Task: estimate the r2SCAN+rVV10 result for a surface Al atom (bonded to 4 O, and to O of the adsorbate; 1.8 Å below the adsorbate-free surface's top heavy atom) beside reacted CF3COOH (split into C2F3O2 (on Al) and H (on O)) on amorphous Al2O3 with 7.2 OH per nm² (coverage 0.90 per nm²) (remark: one small patch, and a learned potential made the glass; the surface is metastable, as it has a lower form; other products may be lower).
Answer: distance from Al to its nearest bonded O neighbour 1.80 angstrom, longest Al–O bond length 1.94 angstrom and bond length between surface Al and adsorbate O 1.87 angstrom